Simulation summary

r²SCAN+U gives Na3Ni3MnO8 (space group C2/m) an energy of formation of -1.49 eV/atom.

r²SCAN gives CuLuSi (space group P6_3mc, no. 186) an energy of formation of -0.69 eV/atom.

r²SCAN+U gives FeSr2SiO6 (space group Fm-3m, no. 225) an energy of formation of -2.65 eV/atom.

r²SCAN+rVV10 predicts that In3Cs2Br9 (space group R3m, no. 160) has an energy of formation of -1.31 eV/atom.

r²SCAN gives Rb2C2O4 (space group Cmmm) an energy of formation of -1.66 eV/atom.

r²SCAN predicts that GaPtHf (space group F-43m, no. 216) has an energy of formation of -0.90 eV/atom.

r²SCAN+U gives Li2VO3 (space group Fddd) an energy of formation of -2.46 eV/atom.

r²SCAN+rVV10 predicts that SrBiS2F (space group P4/nmm) has an energy of formation of -2.03 eV/atom.

r²SCAN predicts that TcMnP2 (space group Pmn21) has an energy of formation of -0.64 eV/atom.

HSE06+D3 predicts that ordered CuI0.75Br0.25 (space group P-43m, no. 215) has an energy of formation of -0.29 eV/atom.

r²SCAN+rVV10 predicts that Rb3SiTe4 (space group Cmcm) has an energy of formation of -0.76 eV/atom.

r²SCAN predicts that ZrAg2CaF8 (space group I-4, no. 82) has an energy of formation of -3.12 eV/atom.

HSEsol gives LiBiBr6 (space group P312) an energy of formation of -0.65 eV/atom.

r²SCAN gives Al4MnW (space group P6_422, no. 181) an energy of formation of -0.13 eV/atom.

PBE gives CoFe5P2 (space group C2, no. 5) an energy of formation of -0.36 eV/atom.

r²SCAN predicts that Cu6Ca2P5 (space group I4/mmm, no. 139) has an energy of formation of -0.55 eV/atom.